Calculated properties

Q: What does r²SCAN give for BaCo2(PO4)2 in R-3?
A: The ρ_calc is 4.68 g cm⁻³, the signed distance to the hull of all other phases (positive above) is -24 meV per atom and the atomisation energy per atom is 5.49 eV/atom.

Task: estimate the r²SCAN result for LiMnCo2 in Fm-3m.
Answer: ρ_calc 6.64 g cm⁻³, atomisation energy per atom 3.29 eV/atom and electronic density of states at the Fermi level N(EF) 0.91 per eV per atom